DFT results

[rev-vdW-DF2] reaction Ru(Me-amd)2(CO)2* → Ru(Me-amd)2(CO)* + CO* on Ru(0001) precovered with 5.0 O per nm², 1.59 nm² cell, Me-amd: N,N'-dimethylacetamidinate (remark: this method missed its lab check on clean surfaces' barriers; the clean surface was searched harder than the layer): transition-state energy relative to that on the clean surface, both referenced to the gas phase = 1.10 eV
[rev-vdW-DF2] (CH3)3CNH2(ads) → (CH3)3CNH(ads) + H(ads) on Mo(110) at a (CH3)3CN precoverage of 2.9 nm⁻², 1.75 nm² cell (remark: this method missed its lab check on clean surfaces' barriers; the clean surface's cell may differ in width): transition-state energy relative to that on the clean surface, both referenced to the gas phase = 1.10 eV